Simulation summary

Q: What does HSE06 give for a (100) slab of Ni2TbP2 in I4/mmm, #139 (t_film = 3.8 Å)?
A: The work function is 3.84 eV.

Q: What does r²SCAN give for TaZnF6 in Immm, #71 (remark: doubtful: the average over energy may be far from the value at the Fermi level itself, and can even change the other way)?
A: The density of states within about 0.4 eV of the Fermi level is 1.021 states/eV per atom.

Q: What does HSE06 give for a lead substitutional on zinc in zinc(II) oxide in F-43m, #216 (dopant: Pb, 3.7%)?
A: The calculated widest gap near the Fermi level is 1.581 eV and the calculated gap between filled and empty levels is 1.581 eV.
Experiment gives undoped ZnO (zinc blende, F-43m) a band gap of 3.27 eV.

Q: What does HSE06 give for Zn2Cu4Ca in I4/mmm, #139?
A: The density of states within about 0.2 eV of the Fermi level is 0.288 states/eV per atom.